Computed values

crystal; space group; case; theory; result
Y2ZnAl; Amm2; Li_Zn defect, substituted fraction x = 1/6; optPBE-vdW; density of states within about 0.4 eV of the Fermi energy 1.060 states/eV per atom
Cr6GaGe; Pm-3; Zn_Ga defect, substituted fraction x = 1/4; DFT-HSE06; density of states within about 0.4 eV of the Fermi energy 0.551 states/eV per atom
In5N3P2; Cm; Pb_In defect (site 3 of 5), substituted fraction x = 1/15; BEEF-vdW; density of states within about 0.4 eV of the Fermi energy 0.114 states/eV per atom
HfPdZn4; P6/mmm; Cd_Zn defect, substituted fraction x = 1/24; r2SCAN+D3(BJ)+SOC; density of states within about 0.4 eV of the Fermi energy 0.317 states/eV per atom
Ti4N2AsSb; P-6m2; -; DFT-HSE06; density of states within about 0.4 eV of the Fermi energy 0.355 states/eV per atom
Hf2NbMn8Al; P3m1; -; DFT-PBEsol; "density of states within about 0.4 eV of the Fermi energy 1.221 states/eV per atom; spin polarisation in the vicinity of the Fermi level 2.75 %; maximum local spin moment 0.524 μB"
diyttrium carbide; Fd-3m; -; DFT-PBEsol; density of states within about 0.4 eV of the Fermi energy 0.936 states/eV per atom
Ti2Nb3CN4; P-6m2; neutral N_C defect, calculated in a cell of 40 atoms; DFT-PBEsol; density of states within about 0.4 eV of the Fermi energy 0.488 states/eV per atom
PdCu2; I4/mmm; -; HSEsol; density of states within about 0.4 eV of the Fermi energy 0.176 states/eV per atom
FeZn2Al4Ga2; Amm2; -; DFT-PBEsol; density of states within about 0.4 eV of the Fermi energy 0.457 states/eV per atom
AgRh5Se8; I-4m2; neutral Rh vacancy (6-fold site), 28-atom cell; DFT-r2SCAN; density of states within about 0.4 eV of the Fermi energy 0.519 states/eV per atom
Pt2Au4GaSn5; P1; mid pair; DFT-r2SCAN; "density of states within about 0.4 eV of the Fermi energy 0.356 states/eV per atom; pair binding energy (negative = bound) 0.018 eV"
HfAuAg; P4/nmm; neutral Ag_Au defect, calculated in a cell of 24 atoms; optB88-vdW; density of states within about 0.4 eV of the Fermi energy 0.403 states/eV per atom
MnRh; Pm-3m; Au substituting for Rh, 1 in 16; DFT-PBEsol; "density of states within about 0.4 eV of the Fermi energy 0.753 states/eV per atom; spin polarisation in the vicinity of the Fermi level 59.98 %; M_tot per cell 66.38 μB; maximum local spin moment 3.522 μB"
TaPt2SSe5; P3m1; neutral Pt vacancy (next to 3 S and 3 Se), 36-atom cell; HSE06+D3(BJ); density of states within about 0.4 eV of the Fermi energy 0.351 states/eV per atom
Ca3LaZn8; P3; neutral V_Zn defect (site 1 of 4), calculated in a cell of 36 atoms; vdW-DF2; density of states within about 0.4 eV of the Fermi energy 0.572 states/eV per atom
Sr3TaGa2O9; P-3m1; Ge_Ga defect, substituted fraction x = 1/4; r2SCAN+SOC; density of states within about 0.4 eV of the Fermi energy 0.330 states/eV per atom
In4N3P; P3m1; -; DFT-HSE06; density of states within about 0.4 eV of the Fermi energy 0.061 states/eV per atom
ZrFe10Si2; C2/m; -; r2SCAN+rVV10; "density of states within about 0.4 eV of the Fermi energy 0.536 states/eV per atom; spin polarisation in the vicinity of the Fermi level -17.74 %; maximum local spin moment 2.847 μB"
Ca3LaSn12; P4/mmm; neutral N_i defect, calculated in a cell of 32 atoms; DFT (LDA); density of states within about 0.4 eV of the Fermi energy 0.436 states/eV per atom
CuSbAs2; I-42d; Sn_Sb defect, substituted fraction x = 1/8; DFT-r2SCAN; density of states within about 0.4 eV of the Fermi energy 0.177 states/eV per atom
Zr4N3; P-1; O_N defect (site 1 of 2), substituted fraction x = 1/12; DFT-PBEsol; density of states within about 0.4 eV of the Fermi energy 0.387 states/eV per atom
Ti4CdAg; Pmmn; -; DFT-r2SCAN; density of states within about 0.4 eV of the Fermi energy 0.780 states/eV per atom
Co5Cu2Al7; P4/mmm; Zn_Al defect (site 1 of 4), dopant: Zn, 7.14%; DFT-PBEsol; density of states within about 0.4 eV of the Fermi energy 0.417 states/eV per atom